First-principles data

wurtzite magnesium telluride
functional: r2SCAN+rVV10
flatness of the equilibrium crystal shape: 1
Wulff-averaged surface energy: 0.49 J/m²
formation energy of a 5 nm nanoparticle: -0.898 eV atom⁻¹

triclinic TlBiMoO5 (P-1)
functional: r²SCAN
flatness of the equilibrium crystal shape: 1.43
largest {hkl} Wulff area fraction: 34 %
Wulff-averaged surface energy: 0.21 J/m²
formation energy of a 5 nm nanoparticle: -1.646 eV atom⁻¹

rhombohedral Y3Bi(CN2)6 (R3)
functional: r²SCAN
flatness of the equilibrium crystal shape: 1

rhombohedral KNiCu5AlAs2 (R3m)
functional: r²SCAN
flatness of the equilibrium crystal shape: 1.64
largest {hkl} Wulff area fraction: 40 %
Wulff-averaged surface energy: 0.77 J/m²
formation energy of a 5 nm nanoparticle: -0.153 eV atom⁻¹
equilibrium morphology sphericity: 0.88

Na2Li7Mg3Au6In3Sn3 (P3m1)
functional: r2SCAN+rVV10
flatness of the equilibrium crystal shape: 1.37
largest {hkl} Wulff area fraction: 37 %
Wulff-averaged surface energy: 0.75 J/m²
formation energy of a 5 nm nanoparticle: -0.350 eV atom⁻¹
equilibrium morphology sphericity: 0.89

GeWO4 (P213)
functional: r²SCAN
flatness of the equilibrium crystal shape: 1
elongation of the Wulff shape: 1

triclinic Hf7ZrO16 (P1)
functional: r²SCAN
flatness of the equilibrium crystal shape: 1.11
largest {hkl} Wulff area fraction: 23 %
equilibrium morphology sphericity: 0.87

LaYAl2O6 (Pmn21)
functional: r²SCAN
flatness of the equilibrium crystal shape: 1.06

monoclinic KBC6H2 (C2/m)
functional: r²SCAN
flatness of the equilibrium crystal shape: 1.07

WZ gallium monoarsenide
functional: r2SCAN+rVV10
flatness of the equilibrium crystal shape: 1
largest {hkl} Wulff area fraction: 41 %
Wulff-averaged surface energy: 0.83 J/m²
lab value: GaAs (zinc-blende, F-43m): surface energy = 0.86 J/m² ((110) face)

tetragonal SrTh5Sb3 (I4/mmm)
functional: r2SCAN+rVV10
flatness of the equilibrium crystal shape: 1.58
largest {hkl} Wulff area fraction: 41 %
Wulff-averaged surface energy: 0.98 J/m²
formation energy of a 5 nm nanoparticle: -0.505 eV atom⁻¹
equilibrium morphology sphericity: 0.88

monoclinic Cu2Si2O5 (C2)
functional: r2SCAN+U+rVV10
remark: with most of the surface rearranged
flatness of the equilibrium crystal shape: 1.16
largest {hkl} Wulff area fraction: 42 %
Wulff-averaged surface energy: 0.51 J/m²
formation energy of a 5 nm nanoparticle: -2.099 eV atom⁻¹

rhombohedral hexalithium disilicate (Li6Si2O7) (R-3)
functional: r²SCAN
remark: with most of the surface rearranged
flatness of the equilibrium crystal shape: 1.01

monoclinic sodium metaniobate (NaNbO3) (Cc)
functional: r²SCAN
remark: with most of the surface rearranged
flatness of the equilibrium crystal shape: 1.71